LuAuTe2 (R-3m) / r2SCAN / density 7.34 g/cm³ / energy above competing phases 113 meV/atom / cohesive energy 3.96 eV/atom
CoCu2GeAs3 (C2/m) / r2SCAN+rVV10 / density 7.33 g/cm³ / energy above competing phases 103 meV/atom / cohesive energy 3.86 eV/atom / states at Fermi level 0.21 per eV per atom
Pb5Ti6SnO18 (P4mm) / r2SCAN+rVV10 / density 7.48 g/cm³ / energy above competing phases 22 meV/atom / cohesive energy 5.91 eV/atom
SmAgUO5 (Pca2_1) / r2SCAN / density 7.96 g/cm³ / energy above competing phases 16 meV/atom
LiTaO2 (R3m) / r2SCAN / density 9.52 g/cm³ / cohesive energy 6.36 eV/atom
Ba3FeTiN4 (C2/m) / r2SCAN / density 5.18 g/cm³ / energy above competing phases 27 meV/atom / cohesive energy 4.88 eV/atom
YCu5S4 (C2/c) / r2SCAN+rVV10 / density 5.35 g/cm³ / energy above competing phases 30 meV/atom / cohesive energy 4.49 eV/atom
As (arsenic) (R-3m) / r2SCAN+rVV10 / density 5.20 g/cm³ / energy above competing phases 7 meV/atom / cohesive energy 3.06 eV/atom / states at Fermi level 0.12 per eV per atom; vs experiment: As (A7, R-3m): density = 5.72 g/cm³ (298 K)